Computed values

- K2CuO2 in Immm: r2SCAN largest atomic moment 0.58 μB, magnetisation 0.00 T, lead of parallel spins over the best other order -9.8 meV per magnetic atom
- Fr2GeRnF6 in I4/mmm: HSE06 calculated band gap 6.7 eV
- U2TeSe2 in Pnma: r²SCAN+rVV10 magnetic moment 0.0 μB/atom
- CaMg in Pm-3m: anisotropic Eliashberg theory in PBEsol superconducting temperature by anisotropic Eliashberg theory 0.0 K
- orthorhombic cesium calcium iodide in Pnma: r²SCAN+rVV10 bulk modulus 18 GPa
- SrSnF6 in R-3: r2SCAN bulk modulus 3 GPa
- KCu2VSe4 in Ama2: r2SCAN formation energy -0.8 eV/atom
- Co3V2O7(OH)2 in P-3m1: r²SCAN+U formation energy -1.7 eV/atom
- VRu2Be in Fm-3m: r2SCAN volume 12 Å³/atom
- RbYTeS in P-3m1: r²SCAN+rVV10 magnetic moment 0.0 μB/atom
- La3C14 in C2/m: r2SCAN magnetic moment 0.0 μB/atom
- KI3 (potassium triiodide) in C2/m: PBE energy above competing phases 26 meV/atom